Calculated properties

With HSE06+D3, we obtain for a nanosheet of Cl2PtS2 [#12] (layer count 1) an ionization potential of 7.38 eV.
Calculations on a neutral W vacancy (site 2 of 2) in W2Mo3AlN6 [P3m1] (48-atom cell) with r²SCAN+SOC yield a density of states within about 0.4 eV of the Fermi level of 0.496 states/eV per atom.
Calculations on the (010) face of GeMg2N4Si [#31] (11.4 Å thick layer) with HSE06 yield a theoretical smallest direct gap of 3.182 eV.
Calculations on Ni incorporated on the Au sublattice in AuBa2 [#164] (1 out of 9) with HISS yield a density of states within about 0.4 eV of the Fermi level of 0.721 states/eV per atom.
Calculations on TiSi3C4 [Cm] with PET-OMat-S+D3(BJ) (machine-learned potential) yield a bulk modulus of 200 GPa.
Calculations on HgS3Zn2 [#4] with Stillinger-Weber (force field) yield a volume of 21.5 Å³/atom.
Calculations on the (11-20) surface of MgCd3SeTe3 [P3m1] (4.5 Å film) with HSE06 yield a theoretical smallest direct gap of 3.162 eV.
With PET-OMat-S (machine-learned potential), we obtain for TaNi4Al5 [P4/mmm] a bulk modulus of 158 GPa.
With WC, we obtain for Fe incorporated on the Ag sublattice in Ag3Pt [#221] (16.7% Fe doping) a density of states within about 0.4 eV of the Fermi level of 0.572 states/eV per atom, a spin polarisation near the Fermi level of -53.90 %, a net spin moment of the cell of 3.713 μB and a largest spin moment on one atom of 3.234 μB.
With r2SCAN, we obtain for Pt8Ti [#139] a density of states within about 0.2 eV of the Fermi level of 0.881 states/eV per atom.
Calculations on AuBr4Cs5 [#139] with PBEsol yield a bulk modulus of 12 GPa.
Calculations on the (110) face of Cs3H6Ir [#225] (12.7 Å thick layer) with LDA yield an ionization potential of 3.38 eV.
With HSE06, we obtain for P incorporated on the Si sublattice (site 5 of 8) in CGeSi8 [#44] (1 out of 40) a substitution energy of 0.03 eV.
Calculations on the (10-10) face of Pd6ScSn2 [#189] (6.5 Å thick layer) with PBEsol yield a work function of 4.67 eV.
Calculations on a neutral In vacancy in PdAuAgIn [P42/mmc] (32-atom cell, from the pure elements) with r2SCAN yield a formation energy of 1.37 eV.
With PBEsol, we obtain for the (100) face of Nb4Ti4Zn [#139] (18.7 Å thick layer) a theoretical band gap of 0.00 eV.
Calculations on c-boron monophosphide with r2SCAN yield an onset of strong absorption (10 per μm) of 3.715 eV, a reflectance at 589 nm of 26.58 %, a refractive index at 589 nm of 3.128, an extinction coefficient at 589 nm of 0.000, a refractive index at 193 nm of 4.248 and an extinction coefficient at 193 nm of 4.826. Experimentally, it has a refractive index of 3.34 (at 458 nm, 298 K, Brewster angle).
Calculations on a neutral missing Te atom (3-fold site) in Hf3PTe3 [#11] (28-atom cell, μi = μi(pure element)) with PET-MAD-S 1.6 (machine-learned potential) yield a formation energy of 3.15 eV.
With PBEsol, we obtain for a neutral missing Zn atom (site 2 of 3) in 6H-zinc monosulfide (36-atom supercell, Zn-rich conditions) (remark: doubtful) a formation energy of 4.09 eV.
With PBEsol, we obtain for the (001) face of Ge2MgO6Sn [#15] (8.0 Å thick layer) a theoretical band gap of 2.33 eV.
Calculations on the (100) face of HNSr [#63] (12.9 Å thick layer) with HSE06 yield a surface energy of 0.43 J/m2.
Calculations on Cr3MoTi2 [#123] with MACE-MPA-0 (machine-learned potential) yield a bulk modulus of 180 GPa.
Calculations on the (010) face of C2NTi3 [#71] (10.6 Å thick layer) with HSE06 yield a density of states within about 0.2 eV of the Fermi level of 0.150 states/eV per atom.
With r2SCAN, we obtain for NiPd2Rh2 [#8] a mean distance from Rh to its 12 nearest neighbours of 2.697 Å and a mean distance from Pd to its 12 nearest neighbours of 2.706 Å.